Simulation summary

OH-terminated α-Al2O3(1-102) with 4.1 terminal OH nm⁻² and 4.1 bridging OH nm⁻², gain peak (mostly the antisymmetric deformation of CH3 bonded to Si) in the infrared difference spectrum (after less before, reacting groups only, field normal to the surface, 20 cm-1 line width) of the step O-H* + SiMe3(NMe2) → O-SiMe3* + HNMe2, computational cell 1.2 nm² in area
functional: r2SCAN+rVV10
remark: not checked against measurements; the product may have lower forms
per-cell gain in infrared absorption intensity, given as that of one equally tall line: 5.1 km/mol

uncovered (0001) face of ruthenium, gain peak (mostly the bend of CH bonded to two C, Pt and Ru; the higher in wavenumber of 2 such) in the infrared difference spectrum (after less before, reacting groups only, field normal to the surface, 20 cm-1 line width) of the step Pt(MeCp)Me3 → C9H15Pt* + H* (Pt(MeCp)Me3 dissociates at a C-H bond of the ring's methyl), computational cell 1.0 nm² in area
functional: r2SCAN+rVV10
remark: not checked against measurements; the product may have lower forms
per-cell gain in infrared absorption intensity, given as that of one equally tall line: 1.3 km/mol

α-cristobalite SiO2(101) with 4.9 single silanols per nm², gain peak (mostly the symmetric C-H stretch of CH3 bonded to O) in the infrared difference spectrum (after less before, reacting groups only, field normal to the surface, 20 cm-1 line width) of the step O-H* + SiMe3(OMe) → O-SiMe2(OMe)* + CH4, 1.6 nm² cell
functional: r2SCAN+rVV10
remark: not checked against measurements; the product may have lower forms
per-cell gain in infrared absorption intensity, given as that of one equally tall line: 21 km/mol

Si(110) surface with all other sites capped by H, gain peak (mostly the Si-H stretch of SiH3 bonded to Si; the higher in wavenumber of 2 such) in the infrared difference spectrum (after less before, reacting groups only, field normal to the surface, 20 cm-1 line width) of the step SiH3CH3(g) → SiH3* + CH3* (at two bonded surface atoms (bare Si and bare Si)), computational cell 1.3 nm² in area
functional: r2SCAN+rVV10
remark: not checked against measurements; the product may have lower forms
per-cell gain in infrared absorption intensity, given as that of one equally tall line: 1.2 km/mol

hydroxylated hexagonal La2O3(0001), with 10.0 OH per nm², gain peak (mostly the O-H stretch of hydrogen-bonded OH bonded to three La) in the infrared difference spectrum (after less before, reacting groups only, field normal to the surface, 20 cm-1 line width) of the step O-H* + O-HfCl3* → (O)2HfCl2* + HCl (earlier: HfCl4 binds at O-H and loses Cl as HCl), 1.2 nm² cell
functional: r2SCAN+rVV10
remark: not checked against measurements; one of several forms of this termination; the product may have lower forms
per-cell gain in infrared absorption intensity, given as that of one equally tall line: 52 km/mol

clean Ge(001)-(2×1) surface, gain peak (mostly the antisymmetric P-H stretch of PH2 bonded to Ge) in the infrared difference spectrum (after less before, reacting groups only, field normal to the surface, 20 cm-1 line width) of the step PH3(g) → PH2* + H* (at the two atoms of one dimer (bare Ge and bare Ge)), computational cell 2.6 nm² in area
functional: r2SCAN+rVV10
remark: not checked against measurements; the product may have lower forms
per-cell gain in infrared absorption intensity, given as that of one equally tall line: 2.7 km/mol

hydroxylated (-111) surface of monoclinic HfO2 with 2.3 terminal OH/nm² and 2.3 bridging OH/nm², gain peak (mostly the C-H stretch of CH bonded to two C and Hf; the higher in wavenumber of 2 such) in the infrared difference spectrum (after less before, reacting groups only, field normal to the surface, 20 cm-1 line width) of the step O-H* + HfCp2Cl2 → O-Hf(C5H5)2Cl* + HCl, computational cell 1.3 nm² in area
functional: r2SCAN+rVV10
remark: not checked against measurements; other bonds also changed, which the equation doesn't show; the product may have lower forms
per-cell gain in infrared absorption intensity, given as that of one equally tall line: 2.6 km/mol

uncovered (111) face of rhodium, gain peak (mostly the umbrella of CH3 bonded to two Rh) in the infrared difference spectrum (after less before, reacting groups only, field normal to the surface, 20 cm-1 line width) of the step AlMe3 → AlMe2* + Me*, computational cell 1.0 nm² in area
functional: r2SCAN+rVV10
remark: not checked against measurements; the product may have lower forms
per-cell gain in infrared absorption intensity, given as that of one equally tall line: 1.0 km/mol